First-principles data

Task: estimate the rev-vdW-DF2 on r2SCAN+rVV10 geometries result for the reaction B-O + NH3 → B-NH2 + H-O of one molecule with one B-O bond in borosilicate glass with an atomic ratio B:Si = 4:15 (modeled as Si30B8O72) (B–O scission at a site chosen as representative, 1.36 Å bond, target B bound to 3 O, leaving-group O shared by 1 B and 1 Si with a bridging angle of 145°) (remark: barely checked against measurements; the glass is a bond-switching model; probably about 0.2 eV too low, to judge by coupled cluster on molecules).
Answer: barrier height ΔE‡ relative to the infinitely separated molecule and glass 0.79 eV

Task: estimate the r2SCAN+rVV10//rev-vdW-DF2 result for the dissociation of TaF4* into TaF3* and F* on N-terminated ε-TaN(10-11) (remark: the same calculation in rev-vdW-DF2 missed its lab check).
Answer: activation barrier relative to the adsorbed reactant 0.51 eV

Task: estimate the r2SCAN+rVV10 result for the reaction N-H* + HfCp(OMe)3 → N-Hf(OMe)3* + CpH (HfCp(OMe)3 = (cyclopentadienyl)trimethoxohafnium) on AlN(0001), with NH2 on three in four of the top Al atoms and NH3 on the rest (1.00 nm² cell) (remark: this method missed its lab check on barriers; a lower path may exist; the polar slab has an unscreened field).
Answer: activation barrier relative to the adsorbed state 1.80 eV and ETS − E(separated reactants) 1.00 eV

Q: What does DLPNO-CCSD(T)/CBS//B3LYP-D4 plus ωB97M-V/SMD solvation give for the breaking of the Ge-Si bond in a cluster model of SiGe, Ge(SiH3)(OH)2-SiH3, on reaction with HF2⁻ in the aqueous phase (no further explicit waters, etchant at 1 mol/L, associative path) (remark: this method missed its lab check; the change with temperature is unreliable; with so few waters the separated reactants lie too high, so the etchant seems too reactive; ωB97M-V's barriers for Ge and SiGe are far above those from measured etch rates)?
A: The log10 of the pseudo-first-order Eyring rate constant per bond in s⁻¹ at 80 °C and 1 mol/L etchant is -6.3.

Task: estimate the transition-state theory on r2SCAN+rVV10 result for tetrakis(dimethylamido)hafnium adsorbed on a full inhibitor layer of butylphosphonic acid (bound by BuPO3H2 + H* → PC4H10O3* + H2; 5.1 per nm²) on Si(100)-2×1:H, with a single H on every dimer atom (1.18 nm² supercell, gas pressure 10 Pa) (remark: not checked against measurements; with estimated vibrations).
Answer: log10 of the equilibrium site occupancy (fraction of sites) by the intact molecule at 250 °C, neglecting reactions -7.9

Task: estimate the HSE06 on r2SCAN geometries result for a Zn atom (neighbours O at 1.97, 1.97, 2.01 and 2.13 Å; H at 1.83 Å; nearest metal Ga at 2.85 Å; 1.83 Å from the defect) at interstitial H (charge 0; as H on metal; nearest metals Zn at 1.8 Å, Zn at 2.3 Å, Ga at 2.5 Å, Ga at 2.9 Å and Ga at 3.1 Å) in a-GaZnO (Ga:Zn = 5:1) (remark: a learned potential made the glass; the isotropic part lacks core polarization; this form is never the stable one in HSE06).
Answer: isotropic ⁶⁷Zn hyperfine coupling constant -28.2 MHz, ⁶⁷Zn HFC tensor principal value of least magnitude -14.2 MHz, ⁶⁷Zn hyperfine coupling Ayy (intermediate-magnitude principal value) -32.3 MHz and largest-magnitude ⁶⁷Zn A-tensor principal component -38.1 MHz

Q: What does DFT (LDA) give for Be/Ti co-substituted wurtzite GaN with cation-site fractions of 8.33% Be and 8.33% Ti (σ = 0, single SQS configuration, Ga40Be4Ti4N48) (remark: the same calculation in r2SCAN+rVV10 missed its lab check)?
A: The high-frequency relative permittivity ε∞ perpendicular to c is 6.01 and the high-frequency dielectric constant parallel to the c axis is 6.32.

Task: estimate the RPBE on rescaled rev-vdW-DF2 geometries result for Ni/Si-terminated NiSi(010) with one Ni atom 3.3 Å below the surface replaced by W (b < a < c setting) (remark: the same calculation in rev-vdW-DF2 missed its lab check on pure metals).
Answer: substitution energy of W for Ni relative to solid W and ferromagnetic bulk Ni 1.92 eV and E_seg (vs. equivalent site 5.0 Å deep, negative when this site is preferred) -0.14 eV

Q: What does DFT-r2SCAN give for the Mg(Zn)–Si(Ga) complex in InGaZnO4 (P2/m, #10) (Ga and Zn ordered in rows, charge +1, C1 symmetry, local vibrational mode: the 2nd highest of 4) (remark: its lab check passed, but had no case like this)?
A: The ω_harm is 850 cm-1 and the harmonic LVM frequency ω with ³⁰Si instead of ²⁸Si as the defect Si atom is 838 cm-1.

Q: What does LAK + Landauer transport give for Sc at the Σ11 (113)[1-10] symmetric tilt grain boundary in fcc Ir (taking the place of iridium atoms, 8.16 solute atoms per square nanometre) (remark: the same calculation in r2SCAN missed its lab check on pure metals' clean boundaries; may not be converged)?
A: The impurity-induced excess boundary resistance (resistance × area) is 1.11 fΩ m², the resistance-area product is 1.41 fΩ m², the R̄ is 73.8 % and the Landauer conductance per unit cross-sectional area is 0.5245 ×10¹⁵ S/m².

Q: What does ωB97M-V//ωB97X-D3(BJ) give for gaseous Al(CH2)(CH3)Cl?
A: The ground-state spin multiplicity (2S+1) is 2.

Task: estimate the r2SCAN+rVV10 result for the reaction Si-H* + TiCl4 → Si-TiCl3* + HCl (ligand exchange on a hydrogen-ended surface) on H-terminated Si0.5Ge0.5(100)-(2×1) with one H per dimer atom (1.22 nm² supercell) (remark: not checked against measurements; one random arrangement of the alloy).
Answer: Ea from the adsorbed state 1.53 eV, saddle-point energy relative to the separated reactants 1.13 eV, reverse reaction barrier relative to the adsorbed product state 0.26 eV and ΔE‡_overall, largest rise from any state to a subsequent one, desorption step included 1.53 eV